DFT results

Formula & System & Functional & Remark & Result \\
\hline
Ru (0001), bare & bis(cyclopentadienyl)ruthenium adsorbed on a full inhibitor layer of 3-hexyne (bound by hexyne → C6H9* + ½ H2; 3.2 per nm²), less one molecule per cell,, surface cell area 1.57 nm², p = 10 Pa & transition-state theory on rev-vdW-DF2//r²SCAN+rVV10 & not checked against measurements; with estimated vibrations & log10 of the equilibrium fractional coverage of the molecular (non-dissociated) precursor state at 250 °C, ignoring its reactions -8.8 \\
amorphous Al2O3 surface bearing 7.2 OH groups per nm² & MoO2Cl2 adsorbed on a full inhibitor layer of iodoethane (bound by EtI + H* → C2H5* + HI; 4.5 per nm²), surface cell area 1.11 nm², p = 10 Pa & transition-state theory on ωB97M-V//r²SCAN+rVV10 & not checked against measurements; one patch of a glass that a learned potential made; the slab has a lower form; with estimated vibrations & log10 of the equilibrium fractional coverage of the molecular (non-dissociated) precursor state at 400 °C, ignoring its reactions -6.0 \\
bare W(110) & MoOCl4 adsorbed on a full inhibitor layer of butanal (bound by butanal → C4H7O* + ½ H2; 4.0 per nm²), less one molecule per cell,, 1.48 nm² cell, gas at 10 Pa & transition-state theory on r²SCAN+rVV10 & not checked against measurements; with estimated vibrations & log10 of the equilibrium fractional coverage of the molecular (non-dissociated) precursor state at 400 °C, ignoring its reactions 0.0 \\
amorphous TiO2 surface bearing 4.1 OH groups per nm² & MoO2Cl2 adsorbed on a full inhibitor layer of aniline (bound by aniline + OH* → C6H6N* + H2O; 2.7 per nm²), surface cell area 1.46 nm², p = 10 Pa & transition-state theory on r²SCAN+rVV10 & not checked against measurements; one patch of a glass that a learned potential made; with estimated vibrations & log10 of the equilibrium fractional coverage of the molecular (non-dissociated) precursor state at 400 °C, ignoring its reactions -2.5 \\